Calculated properties

According to RPBE + harmonic transition-state theory on rescaled r2SCAN geometries and vibrations, Br diffusing interstitially in Ta in Im-3m, #229 (remark: not checked against measurements; most of the impurity would be trapped at vacancies, so a measured diffusivity would be lower) has a log₁₀ D (D in m²/s) at 100 °C of -15.2, a log₁₀ D (D in m²/s) at 400 °C of -11.5, a log₁₀ D (D in m²/s) at 800 °C of -9.8, an activation energy for diffusion from the Arrhenius slope at 400 °C of 0.61 eV and a log₁₀[D₀/(m² s⁻¹)] at 400 °C of -6.9. According to r2SCAN+rVV10 + harmonic transition-state theory on rescaled r2SCAN geometries and vibrations, I diffusing interstitially in intermetallic RhAl in Pm-3m, #221 (remark: not checked against measurements; the small cell strains the interstitial, raising its energy; the small cell strains the saddle, raising its energy; most of the impurity would be trapped at vacancies, so a measured diffusivity would be lower) has a log₁₀ D (D in m²/s) at 100 °C of -17.0, a log₁₀ D (D in m²/s) at 400 °C of -12.6, a log₁₀ D (D in m²/s) at 800 °C of -10.6, an activation energy for diffusion from the Arrhenius slope at 400 °C of 0.73 eV and a log₁₀[D₀/(m² s⁻¹)] at 400 °C of -7.2. At the RPBE + harmonic transition-state theory on rescaled r2SCAN geometries and vibrations level, one oxygen atom introduced into the amorphous Ti47N33O20 structure (averaged over the simulated samples, no tunneling contribution) (remark: not checked against measurements; the glass itself settled at a site, which makes this unsure; a cell of the glass isn't fully settled; the settled glass's own saddles weren't calculated, which makes the barrier unsure; a most stable site has a host atom moved to another place, and a lower one may have been missed; one hop may have a higher saddle; an unconverged hop may be higher; mostly host atoms move at a saddle, so the prefactor is poor; exchange with the host's own atoms wasn't searched, and may be easier; for H in metallic glasses such barriers are mostly above the measured ones; a learned potential made the glass; may be off by several orders of magnitude) shows a log₁₀(D/m² s⁻¹) at 25 °C of -51.7, a log₁₀(D/m² s⁻¹) at 100 °C of -42.7 and a log₁₀(D/m² s⁻¹) at 400 °C of -26.6. According to r2SCAN + harmonic transition-state theory, one carbon atom introduced into the amorphous MoN structure (averaged over the simulated samples, no tunneling contribution) (remark: not checked against measurements; a most stable site has a host atom moved to another place, and a lower one may have been missed; the glass itself settled at a saddle, which makes this unsure; leaves out a cell with no converged saddle; for H in metallic glasses such barriers are mostly above the measured ones; a learned potential made the glass; may be off by several orders of magnitude) has a log₁₀(D/m² s⁻¹) at 25 °C of -60.0, a log₁₀(D/m² s⁻¹) at 100 °C of -49.3 and a log₁₀(D/m² s⁻¹) at 400 °C of -30.2. At the r2SCAN+rVV10 + harmonic transition-state theory on rescaled r2SCAN geometries and vibrations level, F migration by the interstitial mechanism in Ta2AlC in P63/mmc (in the fastest direction, within the (001) plane) (remark: not checked against measurements; one saddle of the network is mostly a move of host atoms, with an assumed prefactor) shows a log₁₀ D (D in m²/s) at 100 °C of -27.5, a log₁₀ D (D in m²/s) at 400 °C of -18.1, a log₁₀ D (D in m²/s) at 800 °C of -13.8, an activation energy for diffusion from the Arrhenius slope at 400 °C of 1.56 eV and a log₁₀[D₀/(m² s⁻¹)] at 400 °C of -6.4. At the r2SCAN + harmonic transition-state theory level, P diffusing interstitially in intermetallic Ni3Al in Pm-3m, #221 (pathway passes through substitutional P on the Ni site, with the Ni atom kicked out) (remark: not checked against measurements; run without spin, though r2SCAN would give the crystal moments; most of the impurity would be trapped at vacancies, so a measured diffusivity would be lower) shows a log₁₀ D (D in m²/s) at 100 °C of -28.8, a log₁₀ D (D in m²/s) at 400 °C of -18.4, a log₁₀ D (D in m²/s) at 800 °C of -13.6, an activation energy for diffusion from the Arrhenius slope at 400 °C of 1.73 eV and a log₁₀[D₀/(m² s⁻¹)] at 400 °C of -5.5.